First-principles data

1. monoclinic HfO2 (P21/c), vanadium (V, which isn't a vacancy) on Hf's site, charge 0, spin 1/2, about C1 symmetry, nucleus: Hf with 7 O at 2.03 to 2.26 Å, 3.19 Å from the atom with the most spin: HSE (remark: hardly checked against measurements for such a metal; the isotropic part lacks core polarization) ¹⁷⁷Hf isotropic hyperfine parameter a_iso 8.79 MHz, ¹⁷⁷Hf dipolar HFC A_dip (A∥ = A_iso + 2A_dip) 0.40 MHz